[HSE06+D3(BJ)] SiS2 [P42/nmc]: calculated band gap = 2.51 eV
[HSE06] SrSi2 [P4/nmm]: calculated band gap = 0.00 eV [experiment: SrSi2 (SrSi2 type, P4332): band gap = 0.04 eV (thermal gap from carrier density at 180-300 K, Hall carrier density)]